perovskite SrTiO3 with 4 Ba for Sr in 8 formula units, one quasi-random cell, (001) film clamped to the lattice of SrVO3, space group P42mc, pseudocubic axes a ≤ b; LDA (remark: not checked against measurements; for one orientation of the dopants); a: 3.776 Å; unit cell parameter b: 3.776 Å; lattice parameter c: 4.104 Å; V/Z: 58.52 Å³; mean angle subtended at a shared anion by adjacent octahedral cations: 169.2 degrees
SiO2 [#152], α-quartz structure, uniaxial tension along [10-11], all other stress components relaxed; r2SCAN (remark: the indices depend on the axes' setting, which may be turned 180° about c from the usual one); transverse strain along [-12-10] at 1% tensile strain: -0.3 %; transverse strain along [-12-10] at 2.5% tensile strain: -0.6 %; transverse strain along [-12-10] at 5% tensile strain: -1.0 %; transverse strain along [-12-10] at 7.5% tensile strain: -1.3 %; transverse strain along [-12-10] at 8.8% tensile strain: -1.6 %; transverse strain along [-12-10] at 10% tensile strain: -2.0 %
B(OH)2-OSi(OH)3 + NH3 reaction in water (B–O cleavage, borosilicate glass cluster model), associative attack at 1 molar etchant, with 3 more water molecules included explicitly; ωB97M-V/SMD//B3LYP-D4 (remark: this method missed its lab check); Gibbs free energy barrier at 25 °C (largest rise from the reactants or any preceding minimum): 97.3 kJ/mol; log10 of the per-bond transition state theory rate in s⁻¹ at 25 °C in 1 M etchant: -4.2; log_10 of the per-bond second-order Eyring rate constant (M⁻¹ s⁻¹) at 25 °C in the dilute limit: -4.2
gaseous Zr(MeCp)(OMe), name: methoxo(methylcyclopentadienyl)zirconium; ωB97X-D3(BJ); Hirshfeld atomic charge of Zr: 0.37 e; net Hirshfeld charge on the C₅H₄Me ligand: -0.12 e; Hirshfeld fragment charge of CH3O: -0.25 e; unpaired spin population on zirconium from Hirshfeld analysis: 1.73; methylcyclopentadienyl Hirshfeld spin population: 0.24; Hirshfeld spin population on the methoxo ligand: 0.03
a Ge dangling bond (backed by two Si and one Ge) with added F near the interface of SiO2 on relaxed Si0.25Ge0.75(001), 0.9 Å into the Si0.25Ge0.75 from interface 1; r2SCAN (remark: one site in one model; the site was built around H, so may be tight; a lower structure may be missing; not checked against measurements); binding energy (positive if bound) relative to interstitial F 8.6 Å into the Si0.25Ge0.75 (Fermi level at the VBM of Si0.25Ge0.75): 2.28 eV; binding energy (positive if bound) relative to interstitial F 8.6 Å into the Si0.25Ge0.75 (Fermi level at mid-gap of Si0.25Ge0.75): 1.82 eV; binding energy (positive if bound) relative to interstitial F 8.6 Å into the Si0.25Ge0.75 (Fermi level at the CBM of Si0.25Ge0.75): 1.35 eV
the gas-phase dissociative electron attachment e⁻ + IrFCl → IrCl⁻ + F; CCSD(T)//ωB97X-D3(BJ) (remark: not checked against measurements; a ground state's spin is unsure); Eth (thermochemical, 0 K): 2.69 eV
vapor-phase ligand metathesis of NiCl2 with BH3 giving NiHCl and BH2Cl; ωB97X-D3(BJ); bond length r(Ni–Cl) (reactant 1, reacting bond): 2.07 Å; MBO of the reacting Ni–Cl bond in reactant 1: 1.15; net charge on the Ni atom in reactant 1 by Hirshfeld partitioning: 0.41 e; R_B–H (reacting bond in reactant 2): 1.20 Å; Mayer bond order in reactant 2 of the B–H bond involved in the reaction: 0.98; Hirshfeld atomic charge q(B) in the second reactant: 0.18 e
aqueous-phase oxidation of Ga(OH)2(H2O)-PH2 (a model cluster for GaP) with H2O2 at the Ga-P bond, multistep oxidation in 1 M etchant with 3 extra explicit solvent waters; LC-ωPBE-D3(BJ)/SMD//B3LYP-D4 (remark: this method missed its lab check; in ωB97M-V/SMD it lies below a neighboring minimum, so is no barrier from that side; includes the metal's uptake of water; the metal may hold too few waters); Gibbs free energy change from the isolated reactants to transition state 3 (gallium–phosphorus bond scission) at 25 °C: -313.6 kJ/mol
bare Cu(111), reaction HfI4 → HfI3* + I*, 0.88 nm² cell; optB88-vdW//r²SCAN+rVV10 (remark: not checked against measurements); final-state energy with products adsorbed, relative to reactants at infinite separation: -2.14 eV
clean monoclinic HfO2(001), ordered monolayer of the carboxylic acid C3H6O2 (R-COOH → RCOO* + H*, R = ethyl, H* on a surface anion), molecular coverage 3.79 nm⁻², 1 per periodic cell; r²SCAN+rVV10 on rev-vdW-DF2 geometries (remark: not checked against measurements; includes a rearrangement of the surface); energy change per molecule on reaction of the gas with the uncoated surface (negative if energy is released): -2.79 eV
gas-phase reaction Hf(MeCp)Et3 → Hf(MeCp)HEt2 + C2H4; transition-state theory on ωB97M(2)//ωB97M-V (remark: not checked against measurements; the saddle lies below the separated products); log10 k∞ (s⁻¹) at 200 °C: -0.3; log10 k∞ (s⁻¹) at 300 °C: 1.9; log10 k∞ (s⁻¹) at 400 °C: 3.4
system of two uncharged La atoms in free space, lowest potential curve found, separated-atom asymptote set to zero; scalar-relativistic r²SCAN (remark: not checked against measurements; r2SCAN's free La atom has a configuration that isn't the lowest in CCSD(T)); E_int at R = 1.2 Å: 156.0 eV; E_int at R = 1.3 Å: 109.8 eV; E_int at R = 1.4 Å: 76.38 eV; E_int at R = 1.5 Å: 51.86 eV; E_int at R = 1.6 Å: 34.28 eV; E_int at R = 1.8 Å: 13.97 eV
gas-phase reaction [AlMe2Cl]2 → 2 AlMe2Cl; a collision-limit estimate on ωB97M(2)//PBE0-D3(BJ) (remark: not checked against measurements); log10 k∞ (s⁻¹), upper bound, 200 °C: 5.5; log10 k∞ (s⁻¹), upper bound, 300 °C: 7.8; log10 k∞ (s⁻¹), upper bound, 400 °C: 9.4
clean (100)-oriented TiN surface, bis(tert-butylimido)bis(dimethylamido)molybdenum adsorbed on a full inhibitor layer of butanal (bound by butanal → C4H7O* + ½ H2; 5.6 per nm²), 1.78 nm² supercell; r²SCAN+rVV10 (remark: not checked against measurements; its electronic state is in doubt); adsorption energy for molecular (undissociated) adsorption, negative if favourable: -0.67 eV
bare W(110) slab, (diisopropylamino)silane adsorbed on a full inhibitor layer of aniline (bound by aniline → C6H6N* + ½ H2; 2.0 per nm²), 1.48 nm² supercell; r²SCAN+rVV10; closest Si···W contact, Si of the molecule to W of the surface: 2.49 Å; h(Si) of the precursor above the uppermost heavy atom of the unperturbed layer: -0.5 Å; Q_Bader(adsorbate): -0.85 e
ZnO [#186], B4 structure, tensile axis ∥ [2-1-10], uniaxial stress state; r2SCAN; bond distance r_Zn–O (bond with the largest elongation, ε_tensile = 12.5%): 2.013 Å; bond distance r_Zn–O (bond with the largest elongation, ε_tensile = 15%): 2.025 Å; bond distance r_Zn–O (bond with the largest elongation, ε_tensile = 17.5%): 2.034 Å; bond distance r_Zn–O (bond with the largest elongation, ε_tensile = 18.8%): 2.037 Å; bond distance r_Zn–O (bond with the largest elongation, ε_tensile = 20%): 2.036 Å
gaseous TiCp(OMe)2, name: (cyclopentadienyl)dimethoxotitanium; binary-encounter-Bethe (BEB) theory on Hartree-Fock orbitals with an ωB97M-V threshold (remark: not checked against measurements; Hartree-Fock's electronic state may differ from DFT's); peak electron-impact total ionization cross section (TICS): 23.2 Å²; electron impact energy at maximum σ_ion: 78 eV
gaseous ScCl3(AsH3), name: (arsine)trichloroscandium; binary-encounter-Bethe (BEB) theory on Hartree-Fock orbitals with an ωB97M-V threshold (remark: not checked against measurements; Hartree-Fock's electronic state may differ from DFT's); electron-impact ionization rate constant (Maxwellian EEDF, Te = 2 eV): 3.1e-16 m³/s; electron-impact ionization rate constant (Maxwellian EEDF, Te = 3 eV): 3.1e-15 m³/s; electron-impact ionization rate constant (Maxwellian EEDF, Te = 5 eV): 2.3e-14 m³/s; electron-impact ionization rate constant (Maxwellian EEDF, Te = 10 eV): 1.2e-13 m³/s
near-interface oxygen vacancy in a-Al2O3/a-In3GaZn2O8, at a depth of 5.2 Å in amorphous In3GaZn2O8 from interface 2, with 2 In and 2 Zn nearest neighbors; HSE06 (remark: one site in one model); net spin magnetic moment in charge state +1: 1 μ_B; smallest Zn-Zn interatomic distance across the vacant site (charge state +1): 2.65 Å; Hirshfeld spin on the main spin-bearing atom, Zn, q = +1: 0.22 μ_B
sinoite (Si2N2O), oxygen-on-nitrogen antisite (O_N), charge 0, spin 1/2, about C1 symmetry, nucleus: O with 2 Si at 1.62 Å, 3.48 Å from the atom with the most spin; HSE06 (remark: this charge is never the stable one); ¹⁷O principal hyperfine coupling constant (smallest in magnitude): -5.78 MHz; oxygen-17 hyperfine interaction tensor eigenvalue with the middle absolute value: -5.82 MHz; principal component of A(¹⁷O) with the largest absolute value: -10.2 MHz; core-polarization contribution to the ¹⁷O isotropic hyperfine coupling constant: 0.84 MHz
the reaction NH3* → NH2* + H* on Mo(110) precovered with 7.1 CO per nm², 1.12 nm² cell; r²SCAN+rVV10//rev-vdW-DF2 (remark: the same calculation in rev-vdW-DF2 missed its lab check on clean surfaces' barriers; the layer rearranges into a higher form than its reference, and a lower one may exist; any barrier to entering the layer is left out); ETS relative to the gas-phase reactant: -0.54 eV
gaseous ScBr2(NH2), name: amidodibromoscandium; binary-encounter-Bethe (BEB) theory on Hartree-Fock orbitals with an ωB97M-V threshold (remark: not checked against measurements; Hartree-Fock's electronic state may differ from DFT's); electron-impact total ionization cross section (TICS) at 12 eV: 0.566 Å²; electron-impact total ionization cross section (TICS) at 15 eV: 2.97 Å²; electron-impact total ionization cross section (TICS) at 20 eV: 6.53 Å²; electron-impact total ionization cross section (TICS) at 30 eV: 10.6 Å²; electron-impact total ionization cross section (TICS) at 50 eV: 13.5 Å²; electron-impact total ionization cross section (TICS) at 70 eV: 13.8 Å²
2H-WSe2, silver-on-tungsten substitution (Ag_W); DD-RSH-CAM (remark: a lower state may be missing); 0–0 transition energy for electron capture starting from charge state 0: 0.91 eV; E_rel (e⁻ capture at q = 0): 0.10 eV; average phonon energy ⟨ħω⟩ for electron trapping at a defect of charge 0: 22 meV; lower bound on the Huang–Rhys factor S for electron capture in charge state 0: 4.7; classical barrier for electron capture by multiphonon emission at a center of charge 0: 1.60 eV; emission peak energy for radiative electron capture in charge state 0: 0.81 eV
In-Ga-Zn oxide (amorphous, 3:1:2 metal atomic ratio), Zn atom (bonded to 4 O at 1.87 to 2.05 Å), sample 6, generated by quenching, no defect introduced; r²SCAN with semicore states (remark: such values missed their lab check; a learned potential made the glass); ⁶⁷Zn quadrupole coupling C_Q (eQV_zz/h): -25.8 MHz